When the (11-20) surface of rhombohedral Ru₂RhCoAl₄ (R3m) (t_film = 10.4 Å) is calculated with DFT-r2SCAN (remark: doubtful: it includes the strain energy of another functional's geometry), the surface energy is 2.46 J/m².
When tetragonal V₈Ga₂PbSi (I4/mmm) is calculated with DFT-PBEsol, the volume is 14.0 Å³ per atom.
When the (010) surface of monoclinic Zr₂Ti₃RuN₆ (C2/m) (t_film = 13.8 Å) is calculated with DFT-HSE06 (remark: doubtful: it includes the strain energy of another functional's geometry), the surface energy is 2.57 J/m².
We ran BEEF-vdW on a neutral interstitial Cu atom in monoclinic Ga₆Al₂N₅P₃ (Cm) (cell size N_atoms = 32) and found that its density of states within about 0.4 eV of the Fermi level is 0.085 states/eV per atom.
We ran HISS on the (110) surface of tetragonal SrZrPd₂ (P4/mmm) (t_film = 7.2 Å) (remark: doubtful: it includes the strain energy of another functional's geometry) and found that its surface energy is 0.84 J/m².
We ran r2SCAN+rVV10 on triclinic Ge₂SbS₃ (P-1) and found that its density of states within about 0.4 eV of the Fermi level is 0.183 states/eV per atom.
We ran DFT-HSE06 on tetragonal AgAuGa₂Se₄ (I-4) and found that its computed widest gap near the Fermi level is 0.808 eV and its computed gap between filled and empty levels is 0.808 eV.
When the (11-20) surface of rhombohedral AlBAs₂ (R3m) (t_film = 7.3 Å) is calculated with DFT-PBEsol, the ionization potential is 5.17 eV.
When the (101) surface of tetragonal Ta₅Cu₄Ge₄ (I4/m) (t_film = 3.4 Å) is calculated with DFT-r2SCAN, the mean distance to the nearest neighbour is 2.491 Å, the distance between the film's outermost nuclei is 2.909 Å and the shortest distance between two atoms is 2.416 Å.
We ran PET-OMat-S (machine-learned potential) on the (100) surface of tetragonal ZrCoCu₂ (I4/mmm) (t_film = 3.6 Å) and found that its surface energy is 1.73 J/m².
When a neutral missing Ta atom (site 2 of 3) in orthorhombic Ta₅Nb₆Pd (Immm) (24-atom supercell, referenced to the pure elements) is calculated with DFT-PBEsol (remark: doubtful: it relaxed to a cell whose proportions differ from the given one's by over 8%), the formation energy is 2.54 eV.
When S on the As site in orthorhombic CuZnAs (Cmc2₁) (site fraction 1/8) is calculated with DFT-HSE06, the density of states within about 0.4 eV of the Fermi level is 0.129 states/eV per atom.